Calculated properties

[r²SCAN+rVV10] CsF13Zr3 (P63mc): shear modulus = 25 GPa, elastic modulus (E) = 62 GPa